[DFT-r2SCAN] Na2BeSiSe4 (#15): D_calc = 3.57 g/cm^3, energy above the lowest-energy combination of other phases = 38 meV/atom, cohesive energy of the solid = 3.55 eV atom⁻¹
[DFT-r2SCAN] spinel ZnSc2Se4: D_calc = 4.70 g/cm^3, energy above the lowest-energy combination of other phases = 14 meV/atom, cohesive energy of the solid = 4.44 eV atom⁻¹
[r2SCAN+rVV10] Zr2In5Te2 (#139), treated as non-magnetic: D_calc = 7.41 g/cm^3, cohesive energy of the solid = 3.74 eV atom⁻¹, DOS at the Fermi level = 0.356 per eV per atom
[DFT-r2SCAN] NbCoAl (#62): D_calc = 6.97 g/cm^3, energy above the lowest-energy combination of other phases = 86 meV/atom, cohesive energy of the solid = 5.28 eV atom⁻¹, DOS at the Fermi level = 0.58 per eV per atom
[DFT-r2SCAN] Yb2Si5N8 (#31): D_calc = 5.62 g/cm^3, energy above the lowest-energy combination of other phases = 29 meV/atom, cohesive energy of the solid = 5.73 eV atom⁻¹
[DFT-r2SCAN] NaCdInI2Br2 (#62): D_calc = 4.70 g/cm^3, energy above the lowest-energy combination of other phases = 30 meV/atom, cohesive energy of the solid = 2.41 eV atom⁻¹
[r2SCAN+U] Ca2MnSnO6 (P21/c): D_calc = 5.12 g/cm^3, energy above the lowest-energy combination of other phases = 24 meV/atom
[DFT-r2SCAN] SrY4Si3O13 (#147): D_calc = 4.66 g/cm^3, energy above the lowest-energy combination of other phases = -7 meV/atom, cohesive energy of the solid = 6.87 eV atom⁻¹
[DFT-r2SCAN] Co3Rh2Pd4 (#12): D_calc = 10.90 g/cm^3, energy above the lowest-energy combination of other phases = 68 meV/atom, cohesive energy of the solid = 4.56 eV atom⁻¹, DOS at the Fermi level = 0.69 per eV per atom
[DFT-r2SCAN] C49 HfSi2 (#63): D_calc = 8.02 g/cm^3, cohesive energy of the solid = 5.79 eV atom⁻¹, DOS at the Fermi level = 0.211 per eV per atom; vs measured: density 7.98 g/cm³ (theoretical density)
[DFT-r2SCAN] Mn2SiO5 (#58): D_calc = 3.76 g/cm^3, energy above the lowest-energy combination of other phases = 30 meV/atom, cohesive energy of the solid = 5.57 eV atom⁻¹
[r2SCAN+rVV10] MgIn4ON4 (#44): D_calc = 6.22 g/cm^3, energy above the lowest-energy combination of other phases = 86 meV/atom, cohesive energy of the solid = 4.08 eV atom⁻¹